DFT results

| formula | case | method | remark | result |
|---|---|---|---|---|
| Si(111), with one H on each top Si atom | reaction Si-H* + AlCl3 → Si-AlCl2* + HCl (ligand exchange on a hydrogen-ended surface), 1.15 nm² cell | RPBE//r²SCAN+rVV10 | not checked against measurements | initial-state adsorption energy ΔE_ads (negative if energetically favourable) 0.02 eV; reaction energy with reactants and products at infinite separation 1.17 eV; reaction energy ΔE from non-interacting reactants to adsorbed products, desorption not included 1.14 eV; desorption energy E_des of the gaseous product 0.03 eV |
| α-quartz SiO2(0001) with 9.7 Q2 silanols (OH groups) per nm² | etch step (*O)2SiF(OH) + HF(g) → (*O)SiF2(OH) + *OH (HF breaking the Si-O back bond), 1.44 nm² cell | RPBE//r²SCAN+rVV10 | not checked against measurements | initial-state adsorption energy E_ads (negative values indicate binding) -0.24 eV; reaction energy with the separated reactants as the zero of energy 0.32 eV; E_rxn at the lowest-energy site found, separated reactants → product -0.04 eV |